Compound & Space group & Case & Method & Remark & Result \\
\hline
orthorhombic ordered GaP$_{0.25}$As$_{0.25}$Sb$_{0.5}$ & Amm2 & - & TM & doubtful: the cell isn't fully relaxed & formation enthalpy -0.2 eV atom⁻¹ \\
rhombohedral C$_{3}$CrHfTa$_{2}$ & R3m & - & PET-OMat-S (machine-learned potential) & - & K$_{0}$ 204 GPa \\
MgScAlTe4 & I-4 & - & DFT-PBEsol & - & theoretical energy band gap 1.3 eV \\
Ir8Ge & I4/mmm & - & OFR2 & - & density of states N(E) averaged over approximately E$_{F}$ ± 0.2 eV 1.172 states/eV per atom \\
trigonal carborundum (SiC) & P3m1 & +1.5% shear strain between [11-20] and [0001] & MACE-MPA-0 (machine-learned potential) & - & E$_{strain}$ 1.004 meV per atom; tangential stress 2.034 GPa \\
orthorhombic GeMn$_{4}$Os & Cmmm & - & DFT-PBEsol & doubtful; without LO-TO splitting & highest optical phonon frequency at Γ 280 1/cm \\
trigonal Fe$_{3}$LaO$_{9}$Sr$_{2}$ & P-3m1 & -1% biaxial strain in the (0001) plane & DFT-PBEsol & - & volume 11 Å³/atom \\
SrHOCl & P3m1 & - & DD-r²SCANH & - & theoretical E$_{g}$ (direct) 8.208 eV \\